Calculated properties

NaTaO3/BaTiO3 interface on SrTiO3(001); a dielectric-dependent hybrid + spin-orbit coupling (remark: this method failed a lab check: barrier for electrons); electron barrier from NaTaO3 into BaTiO3 -0.609 eV
Al0.75Ga0.25P/AlAs0.3125P0.6875 on GaP(001); HSE06 + spin-orbit coupling; electron barrier from Al0.75Ga0.25P into AlAs0.3125P0.6875 -0.126 eV; hole barrier from Al0.75Ga0.25P into AlAs0.3125P0.6875 -0.138 eV; computed bandgap of Al0.75Ga0.25P 2.206 eV; computed bandgap of AlAs0.3125P0.6875 1.942 eV
In0.625Ga0.375As0.375P0.625/GaAs interface on GaAs(001); HSE06 + spin-orbit coupling; electron barrier from In0.625Ga0.375As0.375P0.625 into GaAs 0.160 eV; hole barrier from In0.625Ga0.375As0.375P0.625 into GaAs -0.133 eV; computed bandgap of In0.625Ga0.375As0.375P0.625 1.278 eV; computed bandgap of GaAs 1.304 eV
Hg0.25Zn0.5625Cd0.1875S0.5625Se0.25Te0.1875/Mg0.3125Zn0.6875Se interface on GaAs(001); HSE06 + spin-orbit coupling; electron barrier from Hg0.25Zn0.5625Cd0.1875S0.5625Se0.25Te0.1875 into Mg0.3125Zn0.6875Se 0.748 eV; hole barrier from Hg0.25Zn0.5625Cd0.1875S0.5625Se0.25Te0.1875 into Mg0.3125Zn0.6875Se 0.602 eV; computed bandgap of Hg0.25Zn0.5625Cd0.1875S0.5625Se0.25Te0.1875 1.241 eV; computed bandgap of Mg0.3125Zn0.6875Se 2.591 eV
Si0.15625Ge0.84375/Si on Si(001); HSE06 + spin-orbit coupling; electron barrier from Si0.15625Ge0.84375 into Si -0.314 eV; hole barrier from Si0.15625Ge0.84375 into Si 0.884 eV; computed bandgap of Si0.15625Ge0.84375 0.552 eV; computed bandgap of Si 1.123 eV
In0.125Al0.875As0.125P0.875/Al0.5In0.5P interface on GaAs(001); HSE06 + spin-orbit coupling; electron barrier from In0.125Al0.875As0.125P0.875 into Al0.5In0.5P 0.292 eV; hole barrier from In0.125Al0.875As0.125P0.875 into Al0.5In0.5P -0.026 eV; computed bandgap of In0.125Al0.875As0.125P0.875 1.933 eV; computed bandgap of Al0.5In0.5P 2.199 eV
In0.9375Al0.0625As0.9375Sb0.0625/AlSb interface on AlSb(001); HSE06 + spin-orbit coupling; electron barrier from In0.9375Al0.0625As0.9375Sb0.0625 into AlSb 1.398 eV; hole barrier from In0.9375Al0.0625As0.9375Sb0.0625 into AlSb -0.069 eV; computed bandgap of In0.9375Al0.0625As0.9375Sb0.0625 0.214 eV; computed bandgap of AlSb 1.543 eV
In0.5Ga0.5P/GaAs0.625P0.375 on GaAs(001); HSE06 + spin-orbit coupling; electron barrier from In0.5Ga0.5P into GaAs0.625P0.375 0.021 eV; hole barrier from In0.5Ga0.5P into GaAs0.625P0.375 -0.356 eV; computed bandgap of In0.5Ga0.5P 1.940 eV; computed bandgap of GaAs0.625P0.375 1.605 eV
Sn0.03125Ge0.96875/Ge0.875Si0.125 interface on Ge(001); HSE06 + spin-orbit coupling; electron barrier from Sn0.03125Ge0.96875 into Ge0.875Si0.125 0.051 eV; hole barrier from Sn0.03125Ge0.96875 into Ge0.875Si0.125 0.147 eV; computed bandgap of Sn0.03125Ge0.96875 0.614 eV; computed bandgap of Ge0.875Si0.125 0.811 eV
PbHfO3/Sr0.5Ba0.5HfO3 interface on Sr0.5Ba0.5HfO3(001); a dielectric-dependent hybrid + spin-orbit coupling (remark: this method failed a lab check: barrier for electrons); electron barrier from PbHfO3 into Sr0.5Ba0.5HfO3 1.567 eV
GaAs/Ga0.25Al0.75As interface on GaAs(001); HSE06 + spin-orbit coupling; electron barrier from GaAs into Ga0.25Al0.75As 0.223 eV; hole barrier from GaAs into Ga0.25Al0.75As 0.434 eV; computed bandgap of GaAs 1.304 eV; computed bandgap of Ga0.25Al0.75As 1.961 eV
Al0.9375Ga0.0625As0.3125Sb0.6875/GaAs0.375Sb0.625 on GaAs0.375Sb0.625(001); HSE06 + spin-orbit coupling; electron barrier from Al0.9375Ga0.0625As0.3125Sb0.6875 into GaAs0.375Sb0.625 -0.471 eV; hole barrier from Al0.9375Ga0.0625As0.3125Sb0.6875 into GaAs0.375Sb0.625 -0.319 eV; computed bandgap of Al0.9375Ga0.0625As0.3125Sb0.6875 1.407 eV; computed bandgap of GaAs0.375Sb0.625 0.616 eV